According to HSE06 on r2SCAN geometries, a Ga atom (bonded to 4 O; 3.57 Å from the defect) at an O vacancy holding one H (charge +1; as H on metal; the missing O was bonded to 1 Ga and 2 Zn; nearest metals Ga at 1.6 Å, Zn at 2.0 Å, Zn at 2.1 Å, Zn at 3.4 Å and Ga at 3.6 Å) in low-density a-InGaZnO4 model with ρ = 5.24 g·cm⁻³ (remark: such values missed their lab check; a learned potential made the glass; the sign means little, as η is near 1) has a ⁷¹Ga C_Q of -23.1 MHz.
According to r2SCAN+rVV10, the reaction Al-O + H2O → Al-OH + H-O of one molecule with one Al-O bond in Zr2Al2O7 in non-crystalline form (one representative site: d(Al–O) = 1.81 Å, attacked Al neighbors 5 O, leaving O neighbors 1 Al + 2 Zr, ∠Al–O–X = 112°, 133° from this bond) (remark: a learned potential made the glass; other bonds change too; the attacked bond doesn't fully break) has a zero-point vibrational energy correction to the reaction energy (isolated molecule and bare glass as reactants) of 0.17 eV.
At the ωB97M(2)//PBE0-D3(BJ) level, the gas-phase reaction Si(OiPr)4 → Si(OH)(OiPr)3 + propene (remark: not checked against measurements) shows a ΔrH(298 K) of 67.2 kJ/mol.
According to LAK + Boltzmann transport, fcc Cu(110) with one adsorbed Al atom per cell (108 Å² surface cell) (remark: the same calculation in r2SCAN missed its lab check) has a 1 - p (0 for a specular surface) of 0.348, a (ρ_film − ρ_0)·t/2 for a thick film with two identical surfaces, averaged over current directions of 4.59 μΩ cm nm, a (ρ_film − ρ_0)·t/2 for a thick film with two identical surfaces, j ∥ [1-10] of 3.67 μΩ cm nm, a (ρ_film − ρ_0)·t/2 for a thick film with two identical surfaces, j ∥ [001] of 5.52 μΩ cm nm, a per-defect diffuse scattering cross section of 25.9 Å² and a defect-induced increase in the resistivity-thickness product, scaled to a defect density of 1 nm⁻² of 3.41 μΩ cm nm.
At the r2SCAN+rVV10//rev-vdW-DF2 level, the reaction Ru(PhEt)(chd)* + O* → Ru(cyclo[CH2CHCHCHCHCH])(PhEt)* + OH* on Ru(0001) precovered with 7.5 O per nm² (1.59 nm² cell, PhEt: ethylbenzene, chd: 1,3-cyclohexadiene) (remark: the same calculation in rev-vdW-DF2 missed its lab check on clean surfaces' barriers) shows a reaction barrier referenced to the separately adsorbed reactants of 1.14 eV.
According to harmonic transition-state theory on RPBE//rev-vdW-DF2, the elementary step cyclo[CH(O)CHCH2CHCHCH]* → cyclo[CCH(O)CHCHCHCH2]* + H* on the Rh(211) surface has a log10 of the forward rate constant in s⁻¹ at 200 °C of 3.2, a log10 of the forward rate constant in s⁻¹ at 300 °C of 4.9, a log10 of the forward rate constant in s⁻¹ at 400 °C of 6.1 and a log10 k_b (s⁻¹ per site, unit coverages) at 300 °C of 6.2.
According to rev-vdW-DF2, dmap adsorbed on Al-terminated θ-CuAl2(001) (dmap: 1-dimethylamino-2-propoxide) has a q_ads (Bader) of -1.05 e, a Δφ on adsorption at 1.46 nm² per adsorbate of -1.09 eV and a highest harmonic vibrational frequency of the adsorbate of 3026 cm⁻¹.
At the r2SCAN+rVV10 level, a shorted capacitor of wurtzite Al0.67Sc0.33N (0001) between Ti-ended TiN(111) electrodes (8 cation planes thick, ordered alloy with zigzag chains of the rarer cation, at -2% biaxial strain, rock-salt TiN strained to fit the film, abrupt single-domain model) (remark: not checked against measurements) shows an avg. out-of-plane polar cation–anion offset (bulk) of 0.57 Å.
According to DLPNO-CCSD(T)/CBS//B3LYP-D4 plus ωB97M-V/SMD solvation, the splitting of Si(OH)3-OH at its Si-O bond by NH3 with water as the solvent (with 3 extra explicit water molecules and 1 M etchant, via an associative route other than the lowest route identified) (remark: this method missed its lab check) has a Gibbs energy of activation at 25 °C taken as the largest increase from the reactants or any preceding minimum of 123.4 kJ/mol.
At the DD-RSH-CAM level, an O_S center in greenockite (cadmium sulfide) (remark: a charge may not be stable) shows a maximum stable charge state, q_max of 2 e and a lowest stable charge state q of 0.00 e.
At the transition-state theory on RPBE//r2SCAN+rVV10 level, the reaction In-O-H* + Hf(NMe2)4 → In-O-Hf(NMe2)3* + HNMe2 (next cycle's ligand exchange; following O-H* + InMe3 → O-InMe2* + CH4 and then O-InMe2* + H2O → O-InMe(OH)* + CH4 and then O-InMe(OH)* + H2O → O-In(OH)2* + CH4; the grafted In is bonded to one O and one OH of the surface) on α-cristobalite SiO2(101) with 4.9 single Si-OH groups per nm² (A = 1.63 nm² per surface cell) (remark: r2SCAN+rVV10 missed its lab check on barriers; a barrierless path may exist; a lower path may exist; the products lie above the transition state) shows a log10 of the rate coefficient in s⁻¹ for crossing the barrier out of the adsorbed state at 100 °C of 10.2, a log10 of the rate coefficient in s⁻¹ for crossing the barrier out of the adsorbed state at 200 °C of 10.7, a log10 of the rate coefficient in s⁻¹ for crossing the barrier out of the adsorbed state at 300 °C of 11.0 and a log10 of the rate coefficient in s⁻¹ for crossing the barrier out of the adsorbed state at 400 °C of 11.2.
At the r2SCAN+rVV10 level, the band of the wag of AsH2 bonded to Si (one mode per cell) at the reacting site after the step AsH3(g) → AsH2* + H* (at neighbouring atoms of two dimers in one row (bare Si and bare Ge)) on clean Si(001)-2×1 (2.4 nm² cell) (remark: not checked against measurements; this method's intensities are noisy on Si and Ge, and weak ones by twofold or more; the product may have lower forms) shows an out-of-plane IR intensity per cell of 5.6 km/mol.